DFT results

At the r2SCAN level, Ho₃GeSe₂ (Immm) shows a B_0 of 80 GPa.